First-principles data

Task: estimate the r2SCAN result for Nb2AuAl3 (P63/mmc, no. 194).
Answer: unscreened free-carrier plasma energy ħω_p 2.53 eV, minimum unscreened plasma energy over polarizations 1.92 eV, first (lowest) plasmon energy 19.30 eV, solar absorptance of an opaque sample 45 %, fraction of daylight transmitted by a 10-nm-thick film 18 % and spectral extent of optical hyperbolicity 0.00 eV

Q: What does r2SCAN give for YPd6Au6 (Immm, no. 71)?
A: The unscreened free-carrier plasma energy ħω_p is 4.70 eV, the minimum unscreened plasma energy over polarizations is 4.63 eV, the plasmonic FOM (−Re ε/Im ε) at 633 nm is 0.37, the solar absorptance of an opaque sample is 36 %, the fraction of daylight transmitted by a 10-nm-thick film is 28 % and the spectral extent of optical hyperbolicity is 0.00 eV.

Q: What does r2SCAN give for SrCa2Cu (Cmcm)?
A: The unscreened free-carrier plasma energy ħω_p is 3.46 eV, the minimum unscreened plasma energy over polarizations is 2.93 eV, the first (lowest) plasmon energy is 5.51 eV, the plasmonic FOM (−Re ε/Im ε) at 633 nm is 1.6, the solar absorptance of an opaque sample is 28 % and the fraction of daylight transmitted by a 10-nm-thick film is 59 %.

Q: What does r2SCAN+rVV10 give for Sr2C2At (C2/c, no. 15)?
A: The unscreened free-carrier plasma energy ħω_p is 2.22 eV, the minimum unscreened plasma energy over polarizations is 1.43 eV, the first (lowest) plasmon energy is 1.80 eV, the width of the transparent window on the high-energy side of the plasmon is 0.07 eV, the solar absorptance of an opaque sample is 74 % and the fraction of daylight transmitted by a 10-nm-thick film is 76 %.

Task: estimate the r2SCAN result for IrCu2Zn (P4/mmm, no. 123).
Answer: unscreened free-carrier plasma energy ħω_p 5.89 eV, minimum unscreened plasma energy over polarizations 5.83 eV, first (lowest) plasmon energy 14.62 eV, plasmonic FOM (−Re ε/Im ε) at 633 nm 0.22, solar absorptance of an opaque sample 38 % and fraction of daylight transmitted by a 10-nm-thick film 24 %

Q: What does r2SCAN give for Ta3MoCo2 (Fmm2, no. 42)?
A: The unscreened free-carrier plasma energy ħω_p is 3.29 eV, the minimum unscreened plasma energy over polarizations is 3.17 eV, the first (lowest) plasmon energy is 20.99 eV, the solar absorptance of an opaque sample is 38 %, the fraction of daylight transmitted by a 10-nm-thick film is 15 % and the spectral extent of optical hyperbolicity is 0.00 eV.

Task: estimate the r2SCAN result for CrPtZn2 (Fm-3m, no. 225).
Answer: unscreened free-carrier plasma energy ħω_p 4.72 eV, first (lowest) plasmon energy 14.15 eV, plasmonic FOM (−Re ε/Im ε) at 633 nm 0.12, solar absorptance of an opaque sample 43 %, fraction of daylight transmitted by a 10-nm-thick film 26 % and average interband dielectric loss factor ε″ over the 800–2500 nm band 24

Q: What does r2SCAN give for HfGeS (I4/mmm, no. 139)?
A: The unscreened free-carrier plasma energy ħω_p is 5.19 eV, the minimum unscreened plasma energy over polarizations is 1.72 eV, the first (lowest) plasmon energy is 20.02 eV, the solar absorptance of an opaque sample is 49 %, the fraction of daylight transmitted by a 10-nm-thick film is 36 % and the spectral extent of optical hyperbolicity is 0.92 eV.